{"compound": "CsBi2F7", "space_group": "Cmmm", "method": "HISS", "calculated lowest direct bandgap [eV]": 5.441, "hole conductivity effective mass (directional harmonic mean) [m_e]": 0.695}
{"compound": "monoclinic Pt1 S2 Se2 Sn1", "space_group": "Cm, monoclinic", "system": "two-dimensional structure, layer number N = 1", "method": "r²SCAN+D3(BJ)", "calculated lowest direct bandgap [eV]": 1.642}
{"compound": "alpha-cristobalite germania(001) slab", "space_group": "P41212, tetragonal", "system": "5.4 Å thick", "lab value": "bulk GeO2 (rutile, P42/mnm): optical gap 5.35 eV (direct-allowed transition)", "method": "HSE06", "calculated lowest direct bandgap [eV]": 3.945}
{"compound": "tetragonal potassium borohydride (KBH4)", "space_group": "P42/nmc, tetragonal", "system": "(001) surface plane, 9.8 Å thick", "method": "HSE06", "calculated lowest direct bandgap [eV]": 6.922}
{"compound": "monoclinic ordered GeSe0.25Te0.75", "space_group": "P2/c, monoclinic", "method": "BEEF-vdW", "calculated lowest direct bandgap [eV]": 0.582}
{"compound": "trigonal Al2 O7 Rb2 Sb2", "space_group": "P-3m1, trigonal", "method": "PBEsol", "calculated lowest direct bandgap [eV]": 3.595}
{"compound": "trigonal F6 Hg1 Li1 Rb1(11-20) slab", "space_group": "P312, trigonal", "system": "10.8 Å thick", "method": "HSE06", "calculated lowest direct bandgap [eV]": 0.875}
{"compound": "trigonal Li1 Lu1 S1 Te1(11-20) slab", "space_group": "P3m1, trigonal", "system": "12.2 Å thick", "method": "HISS+SOC", "calculated lowest direct bandgap [eV]": 3.092}